Computed values

At the HSE06 level, a neutral fluorine vacancy (V_F) (site 1 of 3) in SnCsF3 (space group Pnma, #62) (40-atom simulation cell) shows a calculated largest energy gap near the Fermi level of 2.724 eV, a calculated gap between the highest occupied and lowest unoccupied levels of 0.657 eV, a total spin magnetic moment of the cell of 1 Bohr magnetons and a largest local spin magnetic moment μ_spin of 0.046 Bohr magnetons.
At the LDA level, W substituting for In in InN (space group F-43m) (1 in 27) (remark: doubtful: it includes the strain energy of another functional's geometry) shows a substitutional energy of 0.34 eV.